{"formula": "SiOCN glass (H atomic fraction 11%, model stoichiometry Si40O40N18C10H14)", "case": "reaction Si-C + H2S → Si-SH + H-C of one molecule with one Si-C bond, one 1.98 Å Si–C bond selected for low transition-state and low product energies, attacked Si with 2 O, 1 N and 1 C neighbours, leaving C with 2 H and 2 Si neighbours at 97°, 109° and 140° to the bond", "xc": "rev-vdW-DF2 on r²SCAN+rVV10 geometries", "remark": "the same calculation in r2SCAN+rVV10 missed its lab check on reaction energies; the glass is a bond-switching model; includes a lasting rearrangement of the glass", "energy of reaction from the separated gas molecule and glass, negative when energetically favored [eV]": -2.02}
{"formula": "dissociation of adsorbed N2O into N2* and O* on Ru(0001) bearing 1.3 1,5-cyclooctadiene per nm²", "case": "1.59 nm² cell, cod: 1,5-cyclooctadiene", "xc": "rev-vdW-DF2", "remark": "not checked against measurements", "ΔE_r (each adsorbed species calculated separately) [eV]": -2.63}